Q: What does r2SCAN+D3(BJ) give for monoclinic Mo3S4Se2 (space group Cm) (+3% (001) biaxial strain) (remark: doubtful)?
A: The effective mass of electrons is 0.66 mₑ.

Q: What does r²SCAN give for rhombohedral KLaIn2Cl6 (space group R3) (remark: doubtful)?
A: The effective mass of electrons is 6.73 mₑ.

Task: estimate the GLLB-SC result for CdClI (space group P21/m) (+1.2% uniaxial strain along [001]).
Answer: effective mass of electrons 0.38 mₑ

Q: What does HSE06 give for Sr2Cu2MgO2Se2 (space group I4/mmm) (at 16 GPa)?
A: The effective mass of electrons is 0.40 mₑ.

Task: estimate the r2SCAN+D3(BJ) result for n-butane (C4H10) (under biaxial strain of -3.6% in the (001) plane, other dimensions fixed) (remark: doubtful: two programs disagree under rVV10).
Answer: effective mass of electrons 1.91 mₑ

Q: What does r2SCAN+D3(BJ) give for monoclinic RbVOCl4 (space group C2) (remark: doubtful)?
A: The effective mass of electrons is 3.09 mₑ.

Q: What does mBJ give for AgNCO (space group R3m) (on the lattice of NaNCO)?
A: The effective mass of electrons is 0.70 mₑ.

Q: What does HSE06 give for monoclinic Ba2MnP2O8 (space group C2/m) (+0.8% (001) biaxial strain)?
A: The effective mass of electrons is 0.87 mₑ.

Task: estimate the GGA-PBEsol result for rhombohedral In3Al4P4As3 (space group R3m).
Answer: effective mass of electrons 0.35 mₑ

Task: estimate the rVV10 result for C6H11NO2 (space group P-1) (+1.5% uniaxial strain along [010]) (remark: doubtful: a label or description may not fit the structure that was computed).
Answer: effective mass of electrons 2.67 mₑ

Task: estimate the PBEsol+D3(BJ) result for cubic Zn4STe3 (space group P-43m).
Answer: effective mass of electrons 0.10 mₑ

Q: What does GGA-PBEsol give for hexagonal CsPbCO3H (space group P-6m2) (at a pressure of 4.5 GPa)?
A: The effective mass of electrons is 0.13 mₑ.

Q: What does r2SCAN+D4 give for monoclinic C6H4N2O (space group P2_1/c) (remark: doubtful)?
A: The effective mass of electrons is 4.34 mₑ.

Q: What does r²SCAN give for tetragonal Hg3Zn2S5 (space group I-4m2)?
A: The effective mass of electrons is 0.08 mₑ.

Q: What does r²SCAN give for trigonal La2STeH2 (space group P-3m1) (ε = +3% along [1-100], all other strain components zero)?
A: The effective mass of electrons is 0.41 mₑ.

Task: estimate the rVV10 result for monoclinic C3H3BrN2O3 (space group P2_1/m) (+1% (100) biaxial strain).
Answer: effective mass of electrons 4.00 mₑ

Q: What does GLLB-SC give for monoclinic C2H6Hg (space group P2_1/c)?
A: The effective mass of electrons is 1.36 mₑ.

Task: estimate the rVV10 result for monoclinic C4H8N2S2 (space group C2/c) (at a pressure of 4 GPa).
Answer: effective mass of electrons 1.19 mₑ

Q: What does GFN1-xTB (tight binding) give for HfSi5N8 (space group I-4)?
A: The effective mass of electrons is 4.36 mₑ.

Q: What does r²SCAN give for triclinic Co8P8Te5Se3 (space group P1) (-2% (001) biaxial strain)?
A: The effective mass of electrons is 1.33 mₑ.

Task: estimate the GGA-PBEsol result for hexagonal ScInS2 (space group P6_3/mmc) (+0.5% (10-10) biaxial strain) (remark: doubtful: the gap is so narrow that the bands may be inverted).
Answer: effective mass of electrons 0.39 mₑ

Task: estimate the WC result for orthorhombic HfTi3O8 (space group C222).
Answer: effective mass of electrons 0.64 mₑ

Q: What does r2SCAN+D3(BJ) give for monoclinic C6H4BCl3N2Te (space group C2/m) (lattice fixed to that of C6H4BCl3N2Se)?
A: The effective mass of electrons is 1.90 mₑ.

Task: estimate the HSE06+D3 result for W2MoSe6 (space group P-6m2).
Answer: effective mass of electrons 0.54 mₑ

Task: estimate the AK13 result for C22H12N2O2S (space group P-1) (at 0.5 GPa) (remark: doubtful).
Answer: effective mass of electrons 7.57 mₑ

Q: What does r²SCAN give for rhombohedral GaAl3BAs5 (space group R3m) (R3m ordering, 21% unlike pairs)?
A: The effective mass of electrons is 0.11 mₑ.

Task: estimate the rev-vdW-DF2 result for orthorhombic Cl (space group Cmce) (ε_[100] = +2.25%, uniaxial).
Answer: effective mass of electrons 3.69 mₑ

Task: estimate the r2SCAN+D3(BJ) result for C6H6N2O4S (space group Cc) (remark: doubtful).
Answer: effective mass of electrons 5.44 mₑ

Q: What does rVV10 give for Al3InP4S12Se4 (space group P1)?
A: The effective mass of electrons is 0.87 mₑ.

Task: estimate the SOGGA result for Ba2SrP2O8 (space group R-3m).
Answer: effective mass of electrons 0.87 mₑ

Q: What does PBEsol+D3 give for trigonal Mg3Cd3S4Se2 (space group P3m1) (-3% (0001) biaxial strain)?
A: The effective mass of electrons is 0.17 mₑ.

Task: estimate the r2SCAN+rVV10 result for tetragonal InAlS2 (space group I-42d).
Answer: effective mass of electrons 0.38 mₑ